Calculated properties

formula & space group & case & theory & remark & result \\
\hline
rhombohedral hafnium titanium nitride HfTiN₂(112̄0) slab & No. 166 & 6.2 Å film & GGA-PBEsol & - & density of states within about 0.2 eV of the Fermi level 0.503 states/eV per atom \\
hexagonal intermetallic CaMg₃Cu₃(0001) slab & No. 176 & 4.2 Å film & r2SCAN+D3(BJ)-ATM & doubtful & density of states within about 0.2 eV of the Fermi level 0.440 states/eV per atom \\
tetragonal uranium iridium silicide UIrSi₃(100) slab & No. 107 & 6.2 Å film & LDA & - & density of states within about 0.2 eV of the Fermi level 1.870 states/eV per atom; spin polarisation near the Fermi level 67.14 %; largest spin moment on one atom 1.907 μB \\
orthorhombic Zn₂RhIr₂Y₃Mg(010) slab & No. 38 & 6.2 Å film & r2SCAN+SOC & - & density of states within about 0.2 eV of the Fermi level 0.576 states/eV per atom \\